compound; space group; case; theory; result
ZrRuAu2; No. 123; -; PBEsol; bulk modulus 203 GPa
In3NAs2; P3m1; -1.5% uniaxial strain along [0001]; r2SCAN; volume 24 Å³ per atom
Ga2SiTe; No. 122; -; mTASK; computed smallest direct gap 1.855 eV
TaAu; No. 67; pressure: 10 GPa; SCAN+rVV10; "density of states within about 0.2 eV of the Fermi level 0.628 states/eV per atom; mean Fermi velocity 5.276 10⁵ m/s"